Computed values

crystal	space group	system	functional	remark	result
SiO2	-	(0001) film, about 7 Å thick	PBEsol	-	lattice parameter along the a axis 4.947 Å; lattice parameter b 8.569 Å; ⟨dNN⟩ 1.589 Å; thickness excluding van der Waals radii 6.420 Å
InSi2TaO8	I-4m2	Pb substituting for In, 1 in 4	MACE-MPA-0 (machine-learned potential)	-	substitutional energy 2.4 eV
InPt2As (100)	Pmn21	5.5 Å slab	r2SCAN+rVV10	doubtful: it includes the strain energy of another functional's geometry	γ_surf 1.4 J m-2
GaAl2NP2	P3m1	Cd substitutional on Ga, 1 out of 4	PBE+D3	-	calculated energy separation between the highest filled and lowest empty states 0.000 eV
GaAl2InO6	R3	-	RPBE+D3	doubtful: it includes the strain energy of another functional's geometry	formation energy referenced to the R3 phases of InAl3O6 and InGa3O6 13.31 meV per atom
L12 Ni3Mn (111)	Pm-3m	8.2 Å slab	PBE	-	⟨dNN⟩ 2.486 Å; vertical distance between the film's topmost and bottommost nuclei 6.308 Å; minimum atomic pair distance r_min 2.479 Å
Ti4C3N (11-20)	R-3m	7.6 Å slab	PBE	-	⟨dNN⟩ 2.077 Å; vertical distance between the film's topmost and bottommost nuclei 6.141 Å; minimum atomic pair distance r_min 2.012 Å
ZrSiC2	R3m	neutral Zr antisite on the Si site, relative to the pure elements, supercell of 28 atoms	PBEsol	-	E_form -0.4 eV
In2Al4NP5	P1	neutral P-on-Al antisite (site 3 of 4), 24-atom cell, from the pure elements	PBEsol	-	E_form 2.2 eV
FeSi-type ruthenium monosilicide (001)	-	4.7 Å slab	PBEsol	-	⟨dNN⟩ 2.381 Å; vertical distance between the film's topmost and bottommost nuclei 3.010 Å; minimum atomic pair distance r_min 2.378 Å
Zn4MgO5 (110)	I4/mmm	6.4 Å slab	PBEsol	-	γ_surf 0.8 J m-2
MgBrI	P3m1	nanosheet, 2 layers thick	LDA	-	CBM depth below vacuum 3.0 eV